Calculated properties

Crystal	Space group	Case	expt.	Method	Theoretical band gap E_g [eV]
WHfCN	P3m1	+1.5% [0001] uniaxial strain, lateral dimensions fixed	-	PBEsol	0.00
SnSiO4	F-43m	at 1.5 GPa	-	PBEsol	3.11
PtWS₂Se₂	-	two-dimensional (2D) nanosheet	-	HSE03	0.00
Ge₃Si₃N₈	C2	-3% equibiaxial strain in (001)	-	PBEsol	3.03
ZnCdO₂	R3m	at the lattice parameters of MgZnO₂	-	HSE06	0.97
HfZrO4	P-4m2	-	-	GW (G0W0@LDA)	6.07
Si2CGe	I-42d	+1% biaxial strain in the (001) plane	-	PBE0@PBE	1.58
BaTiO3	Amm2	-1% biaxial strain in the (010) plane	unstrained BaTiO3 (tetragonal, P4mm): band gap 3.3 eV	HSE06	3.58